First-principles data

r²SCAN ΔSCF on r²SCAN+rVV10 geometries gives a surface Al atom (bonded to 5 O; 1.4 Å below the adsorbate-free surface's top heavy atom; one of 2 alike) beside reacted MoCl5 (turned into Cl5HMoO (with OH from the slab, with no bond to the surface)) on hydroxylated α-Al2O3(0001) termination with 15.3 μ-OH/nm² (adsorbed at an areal density of 0.73/nm²) (remark: its lab check passed, but had no case like this; other products may be lower) a ΔEB(Al 2p3/2) relative to the substrate line of 0.41 eV, an initial-state Al 2p3/2 chemical shift referenced to the substrate signal of 0.28 eV and a core-hole screening contribution to the Al 2p3/2 BE shift relative to the substrate signal of 0.13 eV.

LDA gives the Ruddlesden-Popper phase Ca5Sn4O13 (cell and ions fully relaxed at 0 GPa, Cmc2₁, Ruddlesden-Popper prototype axes ordered a ≤ b) (remark: this method missed its lab check) a length of lattice vector a of 3.932 Å, a b lattice parameter of 3.932 Å, a c lattice parameter of 34.997 Å and a volume per formula unit of 270.41 Å3.

PBE0-D3(BJ)/SMD//B3LYP-D4 with no outer waters gives the aqueous conversion of [WOF3(OH)(H2O)]⁻ (distorted octahedral, doublet) to [WOF3(OH)]⁻ (trigonal bipyramidal, doublet) (balanced with H2O(l)) (remark: not checked against measurements) a standard-state Gibbs free energy change (25 °C) of -2.3 kJ/mol.

r²SCAN gives an O atom (bonded to 2 In and 1 Zn; to 2 In and 2 Zn without the defect; 2.83 Å from the defect) at an O vacancy holding one H (charge +1; as H on metal; the missing O was bonded to 3 In and 1 Zn; nearest metals Zn at 1.8 Å, In at 2.2 Å, In at 2.3 Å, In at 2.8 Å and In at 2.9 Å) in amorphous indium-zinc oxide (1:1 In:Zn) (remark: not checked against measurements; a learned potential made the glass; without the cell's charged background, about 0.2 eV higher per unit of positive charge; with the core hole its sign may differ) an initial-state O 1s core-level shift (CLS) from the mean O binding energy in the defect-free film of -0.30 eV and an initial-state ΔBE(O 1s) vs. the same atom without the defect of 0.03 eV.

harmonic transition-state theory on RPBE//rev-vdW-DF2 gives the reaction Ru(CH2CHCHCH2)(PhEt)* → Ru(CH2CHCHCH2)* + PhEt* on Ru(0001) precovered with 7.5 O per nm² (1.59 nm² cell, PhEt: ethylbenzene) (remark: the saddle is mainly another motion than the bond's breaking; may be too fast, as any rise to the separated fragments isn't counted) a log10 γ (reaction probability per gas-phase collision with the surface, no blocking by the layer, 300 °C) of -13.0.

rev-vdW-DF2 predicts that the step Nb(CH3)3Cl2* + Si* → Nb(CH3)3Cl* + SiCl* on Si-terminated NbSi2(10-12) at a pre-existing Si coverage of 13.7 per nm² (slab area 1.53 × 10⁻¹⁴ cm² per cell) (remark: this method missed its lab check on clean surfaces' barriers; the layer has a lower arrangement that the search missed; the surface itself rearranges) has a transition-state destabilisation relative to the clean surface, both energies referenced to the gas (positive = less stable) of 1.35 eV.

RPBE predicts that W substituting for Al at the coincidence interface of RuAl(110) with Si-terminated 3C-SiC(111) (one solute atom per 1.64 nm², matched at 13:20 surface cells, rotated by 16.1°, SiC strained by 0.8% and -1.3%) (remark: the same calculation in r2SCAN missed its lab check; an idealized interface, with no sites tried inside the SiC) has a change in ideal work of separation per segregant atom, Rice-Wang thermodynamic model, segregant on the RuAl fracture surface (negative if embrittling) of -0.17 eV.

r²SCAN gives vacancy-mediated migration of Os in Al2Cu (I4/mcm) (on the Al sublattice, in a pair with one Al vacancy) (remark: not checked against measurements; activation energies built on it missed their lab check) an Em (3D) of 1.22 eV and a highest saddle-point energy for solute jumps, relative to the most stable solute–vacancy pair of 1.22 eV.

r²SCAN+rVV10//rev-vdW-DF2 predicts that the reaction Ti(N(CH3)2)2Cl2* → Ti(N(CH3)2)Cl2* + N(CH3)2* on Si-terminated C54-TiSi2(111) precovered with 7.3 CH3 per nm² (slab area 1.36 × 10⁻¹⁴ cm² per cell) (remark: the same calculation in rev-vdW-DF2 missed its lab check on clean surfaces' barriers; the layer has a lower arrangement that the search missed; the surface itself rearranges; counts from the reactant's rearranged layer; the top may be too high, as its layer is in a higher form than the reactant's; may include a further rebuilding of the surface; a lower path, on which other bonds change too, may exist) has a transition-state energy referenced to the vapor-phase reactant of 2.88 eV.

rev-vdW-DF2//r²SCAN+rVV10 gives the reaction TiCl4 → TiCl3* + Cl* (dissociative adsorption) on bare Al(111) (1.10 nm² cell) (remark: not checked against measurements; a structure isn't fully relaxed) a pre-reaction adsorption energy, negative when bound of -1.17 eV.

PBEsol on HSE06 geometries predicts that the Ti–vacancy complex (TiZr–VO) in monoclinic ZrO2 (P2_1/c) (charge +1, spin 1/2, on the O site with 3 Zr at a mean 2.09 Å, about C1 symmetry, nucleus: O with 1 Ti at 1.95 Å and 2 Zr at 2.11 to 2.17 Å, 1.95 Å from the atom with the most spin) (remark: the sign means little, as η is near 1) has a ¹⁷O NQCC of -1.26 MHz.

r²SCAN+rVV10//rev-vdW-DF2 gives TaCl5* → TaCl4* + Cl* on Al3Ta(110), Al-terminated, 5.0 C2H5 nm⁻² precoverage (slab area 1.4 × 10⁻¹⁴ cm² per cell) (remark: the same calculation in rev-vdW-DF2 missed its lab check on clean surfaces' barriers; the layer rearranges into a higher form than its reference, and a lower one may exist; no saddle was found on the path) a barrier along the proposed path, relative to the adsorbed reactant of 0.76 eV and a maximum energy along the proposed reaction path, relative to the gas-phase reactant of 0.31 eV.